DFT results

In2PtBi2 (space group C2/c) (+3.6% biaxial strain in the (001) plane) was studied in DFT (PBE), where its first-shell Bi bond distance (max.) equals 2.987 angstrom and its strain perpendicular to the (001) plane equals -4.661 %. Within rev-vdW-DF2, Bi2GaSbTe6 (space group Cm) (+0.5% biaxial strain in the (100) plane) is found to have a first-shell Bi bond distance (max.) of 3.299 angstrom and a strain perpendicular to the (100) plane of -0.595 %. Within DFT (PBE), BiSbTe3 (space group Cc) (at 1 GPa) is found to have a first-shell Bi bond distance (max.) of 3.615 angstrom and a relative volume variation of -5.188 %. Within PBE+D3(BJ), demicheleite-(Br) (bismuth thiobromide) (+2% biaxial strain in the (010) plane) is found to have a first-shell Bi bond distance (max.) of 3.039 angstrom. Within DFT (r2SCAN), Ba10InAl10Bi (space group Pmm2) (+0.8% biaxial strain in the (001) plane) is found to have a first-shell Bi bond distance (max.) of 3.731 angstrom and a strain perpendicular to the (001) plane of -0.386 %. emplectite BiCuS2 (-3% uniaxial strain along [100]) was studied in DFT (PBE), where its first-shell Bi bond distance (max.) equals 2.688 angstrom and its mean transverse normal strain equals 0.788 %. Li3Al2Bi2 (space group C2/m) (-2.4% biaxial strain in the (100) plane) was studied in DFT (PBEsol), where its first-shell Bi bond distance (max.) equals 2.956 angstrom and its strain perpendicular to the (100) plane equals 2.114 %. Within DFT (PBE), AgBiK2 (space group Cmcm) (-1.5% uniaxial strain along [100]) is found to have a first-shell Bi bond distance (max.) of 2.822 angstrom and a mean transverse normal strain of 0.216 %. FeBiI (space group Pmn21) (-0.75% uniaxial strain along [001]) was studied in DFT (PBEsol), where its first-shell Bi bond distance (max.) equals 2.662 angstrom. Bi5GaIn5Sb (space group Pmm2) (-1% uniaxial strain along [010]) was studied in PBE+D3(BJ), where its first-shell Bi bond distance (max.) equals 3.133 angstrom and its mean transverse normal strain equals 0.393 %. Within DFT (PBE), AsBi4BrO4 (space group C2/m) (-2% biaxial strain in the (001) plane) is found to have a first-shell Bi bond distance (max.) of 2.413 angstrom and a strain perpendicular to the (001) plane of 1.373 %. Within DFT (PBE), AgInBi2 (space group Immm) (+2% biaxial strain in the (001) plane) is found to have a first-shell Bi bond distance (max.) of 3.611 angstrom and a strain perpendicular to the (001) plane of -2.773 %. Within DFT (r2SCAN), Bi4AsO4I (space group C2/m) (-0.75% uniaxial strain along [001]) is found to have a first-shell Bi bond distance (max.) of 2.451 angstrom and a mean transverse normal strain of 0.162 %. Within DFT (PBE), Bi2O10Se3 (space group C2/c) (-3.6% biaxial strain in the (001) plane) is found to have a first-shell Bi bond distance (max.) of 2.293 angstrom and a strain perpendicular to the (001) plane of 1.352 %. Within DFT (PBE), AsBiMg3 (space group Cmme) (at 4 GPa) is found to have a first-shell Bi bond distance (max.) of 3.281 angstrom and a relative volume variation of -10.49 %. Within DFT-LDA, orthorhombic BiNiO3 (space group Pnma) (+2% biaxial strain in the (001) plane) is found to have a first-shell Bi bond distance (max.) of 2.563 angstrom and a strain perpendicular to the (001) plane of -2.385 %. Within DFT (PBEsol), elemental bismuth-IV (+0.75% biaxial strain in the (100) plane) is found to have a first-shell Bi bond distance (max.) of 3.635 angstrom and a strain perpendicular to the (100) plane of -0.804 %. As2BiO10Sb (space group P-1) (-2% biaxial strain in the (100) plane) was studied in DFT (PBE), where its first-shell Bi bond distance (max.) equals 2.175 angstrom and its strain perpendicular to the (100) plane equals 1.046 %. monoclinic Ba2BiO6Ta (-1% biaxial strain in the (100) plane) was studied in DFT (PBEsol), where its first-shell Bi bond distance (max.) equals 2.360 angstrom and its strain perpendicular to the (100) plane equals 0.691 %. Within DFT (r2SCAN), bismuth(III) oxybromide (space group Pnma) (+1.5% biaxial strain in the (001) plane) is found to have a first-shell Bi bond distance (max.) of 2.268 angstrom and a strain perpendicular to the (001) plane of -0.848 %. BiInSe8Ta2 (space group P2) (at 0.5 GPa) was studied in PBE+D3(BJ), where its first-shell Bi bond distance (max.) equals 2.923 angstrom and its relative volume variation equals -1.420 %. Within DFT (PBEsol), AuBiNa4S4 (space group C2/m) (-3.6% uniaxial strain along [010]) is found to have a first-shell Bi bond distance (max.) of 2.753 angstrom and a mean transverse normal strain of 1.237 %. Bi2Ge2Te5 (space group Cm) (+0.75% uniaxial strain along [100]) was studied in DFT (r2SCAN), where its first-shell Bi bond distance (max.) equals 3.448 angstrom. BiCuNi3Sn2 (space group Cm) (+2% uniaxial strain along [001]) was studied in DFT (PBEsol), where its first-shell Bi bond distance (max.) equals 2.836 angstrom and its mean transverse normal strain equals -0.869 %. beta-BiPd (+0.8% biaxial strain in the (100) plane) was studied in DFT (PBEsol), where its first-shell Bi bond distance (max.) equals 3.339 angstrom and its strain perpendicular to the (100) plane equals -1.156 %. Within PBE+D3(BJ), Bi3SbTe6 (space group Cm) (-2% biaxial strain in the (100) plane) is found to have a first-shell Bi bond distance (max.) of 3.231 angstrom and a strain perpendicular to the (100) plane of 2.210 %. Within DFT (PBE), Bi2S6Ti (space group Fdd2) (-0.75% biaxial strain in the (001) plane) is found to have a first-shell Bi bond distance (max.) of 2.719 angstrom and a strain perpendicular to the (001) plane of 0.364 %. Within DFT (PBEsol), Bi4CaCd4Sr (space group P2/m) (-3% biaxial strain in the (001) plane) is found to have a first-shell Bi bond distance (max.) of 3.308 angstrom and a strain perpendicular to the (001) plane of 2.637 %. BiIn2Sb (space group P21/m) (+1.6% biaxial strain in the (001) plane) was studied in DFT (PBEsol), where its first-shell Bi bond distance (max.) equals 3.108 angstrom and its strain perpendicular to the (001) plane equals -1.649 %. Within DFT (r2SCAN), Ba2Bi2O5 (space group P21/c) (+1.2% biaxial strain in the (001) plane) is found to have a first-shell Bi bond distance (max.) of 2.434 angstrom and a strain perpendicular to the (001) plane of -1.097 %. Bi8InLiTe14 (space group P2/m) (-1.5% uniaxial strain along [010]) was studied in PBE+D3(BJ), where its first-shell Bi bond distance (max.) equals 3.296 angstrom and its mean transverse normal strain equals 0.477 %. Within DFT (PBEsol), BiLiSeTe (space group Pmn21) is found to have a first-shell Bi bond distance (max.) of 3.482 angstrom.